## SnGe7 in No. 160, -1.5% biaxial strain in the (0001) plane
PBEsol results
lattice constant a: 4.030 Å
lattice constant c: 40.46 Å
density: 5.490 g/cm³
mean distance to the nearest neighbour: 2.468 Å
shortest distance from Sn to its first shell of neighbours: 2.554 Å
longest distance from Sn to its first shell of neighbours: 2.638 Å